First-principles data

CdSiAsN in I2$_1$2$_1$2$_1$, orthorhombic; r2SCAN (remark: doubtful: the cell and its end members may not have kept one structure); ΔE$_{mix}$ vs. I-42d CdSiAs$_2$ and I-42d CdSiN$_2$: 187.2 meV atom⁻¹